Computed values

Within RPA on RPBE's orbitals, for r²SCAN's lowest face, SrAg (Cmcm) is found to have a surface energy in the random phase approximation of 0.53 J m-2.
Within RPA on RPBE's orbitals, for rev-vdW-DF2's lowest face, mitrofanovite Pt3Te4 (R-3m) is found to have a surface energy in the random phase approximation of 0.33 J m-2.